Calculated properties

Q: What does TPSS give for ordered AgTe0.5S1.5 in Cc, monoclinic?
A: The computed Eg is 1.56 eV.

Q: What does r2SCAN+SOC give for the (010) surface of ZrPt6Zn5 in Cmmm (18.0 Å film)?
A: The computed Eg is 0.00 eV.

Q: What does DFT-HSE06 give for the (0001) surface of Zn4Al3 in P6_3/m, hexagonal (9.2 Å thick)?
A: The computed Eg is 0.00 eV.

Q: What does DFT-HSE06 give for ScTi2Sb in Cmcm, orthorhombic?
A: The computed Eg is 0.00 eV.

Q: What does HISS give for the (110) surface of Nb2MoCo in Fm-3m, cubic (6.6 Å thick)?
A: The computed Eg is 0.00 eV.

Task: estimate the r2SCAN+SOC result for the (10-10) surface of Ca6Pd2Ge in P-62m, hexagonal (20.1 Å thick).
Answer: computed Eg 0.00 eV

Q: What does DFT-HSE06 give for ordered Mg0.25Cd0.75S in P-43m, cubic?
A: The computed Eg is 2.65 eV.

Q: What does DFT-r2SCAN give for the (100) surface of ordered InP0.6Sb0.4 in C2, monoclinic (14.5 Å thick)?
A: The computed Eg is 1.10 eV.

Q: What does DFT-PBEsol give for the (100) surface of Ga8Al3 in C2/m, monoclinic (12.8 Å thick)?
A: The computed Eg is 0.00 eV.

Q: What does SOGGA give for Ag5Cu in P4/mmm, tetragonal?
A: The computed Eg is 0.00 eV.

Task: estimate the DFT-PBEsol result for the (001) surface of Y2ZnSn in P2_1/m, monoclinic (7.9 Å thick).
Answer: computed Eg 0.00 eV

Q: What does DFT-PBEsol give for Ba2SrAu6 in P6/mmm, hexagonal?
A: The computed Eg is 0.00 eV.

Task: estimate the DFT-HSE06 result for Ca2Pd2In3 in C2/m.
Answer: computed Eg 0.00 eV

Q: What does optB88-vdW give for HfAuN in I4/mmm?
A: The computed Eg is 0.00 eV.

Q: What does DFT-HSE06 give for Y6MnAs2 in P-62m, hexagonal?
A: The computed Eg is 0.00 eV.

Q: What does DFT-PBEsol give for the (110) surface of TiMnFeCo in F-43m, cubic (4.0 Å thick) (remark: doubtful)?
A: The computed Eg is 0.00 eV.